Q: What does r2SCAN give for Fe substituting for Si (6-fold site) in Pt2Si3 [P63/mmc] (16.7% Fe)?
A: The lattice constant a is 3.914 Å, the lattice constant c is 12.01 Å, the mean distance from the doped site to its 6 nearest neighbours is 2.646 Å and the change in volume per atom is 0.219 %.

Q: What does HSE06+D3 give for Mo1 S1 Se3 W1 [#10]?
A: The mean spacing of the layers is 6.494 Å.

Task: estimate the HSE06 result for the (100) surface of CaNiSiGe2 [I4mm] (6.3 Å film).
Answer: calculated band gap 0.0 eV

Q: What does MS1 give for the N2 Ti3 Zr1(010) surface [#38] (thickness t = 13.9 Å)?
A: The calculated band gap is 0.0 eV.